1. LaAgSi (space group No. 109): HSE06 calculated E_g 0.00 eV
2. La2NiPtBi2 (space group P-4m2): HSE06 calculated E_g 0.37 eV